| Crystal | Space group | Case | Theory | Result |
|---|---|---|---|---|
| Al2VScSb2 | F222 | - | LDA | DOS near E_F (about ±0.4 eV) 0.595 states/eV per atom |
| MoSTe | - | free-standing 2D crystal, two monolayers in the same orientation, tellurium above molybdenum | PBE+D3(BJ) | interlayer binding energy of the bilayer 0.551 J/m2 |